Simulation summary

Within PBEsol, WIn2B2 [Imm2, #44] (using the WAl2B2 cell parameters) is found to have an average nearest-neighbor distance of 1.996 angstrom and a ⟨d⟩ from the In site to its 7 NNs of 2.461 angstrom.

Ba3ZrHf2O9 [Cmmm, #65] was studied in MACE-MPA-0 (machine-learned potential), where its enthalpy of formation equals -3.5 eV per atom.

Within revTPSS, Zr2Si3C5 [R3m] is found to have a hole conductivity effective mass (directional harmonic mean) of 1.607 m0.

Within PBEsol, a two-dimensional crystal of ordered W0.5Mo0.5S2 (+1.5% in-plane uniaxial strain perpendicular to the shortest lattice vector, other dimensions fixed) is found to have a strain energy per atom of 2.698 meV/atom and a σ2D (uniaxial, tensile positive) of 2.112 N/m.

Ti3Hf2C2N3 [Cm, #8] was studied in PBEsol, where its volume equals 10 Å³ per atom.

Within PBEsol, Sc6InN7 [R-3m, #166] (+4.5% (0001) biaxial strain, out-of-plane dimension fixed) is found to have an average nearest-neighbor distance of 2.310 angstrom, a shortest bond length from Sc to its first coordination sphere of 2.285 angstrom and a longest Sc bond length in the first coordination shell of 2.318 angstrom.

ordered AlP0.5As0.5 [Ima2, #46] was studied in GFN1-xTB (tight binding), where its volume equals 21 Å³ per atom.

Within revPBE, body-centered cubic Sr is found to have a K0 of 11 GPa. In experiments on Sr (fcc, Fm-3m), the bulk modulus is 12 GPa.